Within r2SCAN+SOC, the (111) AuCu3-type In₃Yb surface (t_film = 13.2 Å) is found to have a vacuum work function of 3.92 eV.
A (001) slab of Pt-Pd-Al compound Pt₈PdAl₂ [C2/m, monoclinic] (t_film = 17.8 Å) was studied in r2SCAN+SOC, where its vacuum work function equals 4.96 eV.
Within hybrid DFT (HSE06), the (100) surface of IrRhCo2 [I-4m2] (3.6 Å film) is found to have a vacuum work function of 4.62 eV.
A thin film exposing the (101̄0) face of Ta-Au compound TaAu₅ (~13 Å thick ({11-20} of the parent hexagonal lattice)) was studied in DFT-PBEsol, where its vacuum work function equals 5.27 eV.
Within DFT (LDA), a 2D sheet of ZrHf₃S₄Te₄ [Pm, monoclinic] (1 ML) (remark: doubtful) is found to have a vacuum work function of 5.12 eV.
The (101) surface of BaMgAu [P4/nmm] (7.9 Å film) was studied in WC, where its vacuum work function equals 3.33 eV.
Within SOGGA, the (110) MnP-type palladium monogermanide surface (t_film = 9.1 Å) is found to have a vacuum work function of 4.42 eV.
Within HISS, a (112̄0) slab of platinum palladium silicide (Pt₂PdSi₄) [R3̄m, rhombohedral] (t_film = 9.6 Å) is found to have a vacuum work function of 4.89 eV.